DFT results

copper (Fm-3m, No. 225), tin impurity atom on the (111) facet, unreconstructed, with the B step (close-packed, with a triangular microfacet), on the vicinal (332) surface with terraces 11.7 Å wide, one Sn per 7.6 Å of step, with Sn as an adatom on the terrace, in an hcp hollow by DFT-PBEsol -> Δz above the unrelaxed top layer of the terrace 2.03 Å, d_min(Sn-Cu) 2.54 Å
Ru (P63/mmc), adsorbed atomic N on the (0001) surface, unreconstructed, with the B step (close-packed, with a triangular microfacet), on the vicinal (01-19) surface with terraces 10.5 Å wide on average, between A and B steps in turn, one N per 8.1 Å of step, with N in the terrace's middle, in an hcp hollow, bonded to 3 Ru of the terrace by DFT-PBEsol -> Δz above the unrelaxed top layer of the terrace 0.99 Å, d_min(N-Ru) 1.91 Å
molybdenum (Im-3m, No. 229), H atom adsorption on the (110) surface, unreconstructed, with the step along [1-11], on the vicinal (5 4 -1) surface with terraces 11.5 Å wide, one H per 8.1 Å of step, with H in the terrace's middle, bonded to 2 Mo of the terrace by DFT-PBEsol -> Δz above the unrelaxed top layer of the terrace 0.99 Å, d_min(H-Mo) 1.92 Å
palladium (Fm-3m, No. 225), indium impurity atom on the (111) facet, unreconstructed, with the B step (close-packed, with a triangular microfacet), on the vicinal (332) surface with terraces 12.7 Å wide, one In per 8.2 Å of step, with In in place of a top-layer Pd atom in the terrace's middle by DFT-PBEsol -> Δz above the unrelaxed top layer of the terrace 0.17 Å, d_min(In-Pd) 2.73 Å